Calculated properties

PbMgCoF6 (P-31c) was studied in r2SCAN+U, where its net magnetization equals 0.33 μB/atom.